{"formula": "Pt3Au2", "case": "(0001)-oriented slab, film thickness ~12 Å, {111}-oriented with respect to the parent cubic axes, Pd in place of the outermost Pt", "xc": "HSEsol", "computed band gap E_g [eV]": 0.00}
{"formula": "RbBeF3 (001)", "sg": "No. 19", "case": "18.8-Å-thick slab", "xc": "HSEsol", "computed band gap E_g [eV]": 8.39}
{"formula": "SbTeBr", "sg": "No. 156", "case": "2D form, 3 layers thick", "xc": "LAK", "computed band gap E_g [eV]": 0.00}
{"formula": "BaI2O6 (110)", "sg": "No. 15", "case": "12.3-Å-thick slab", "xc": "sX-LDA", "computed band gap E_g [eV]": 4.93}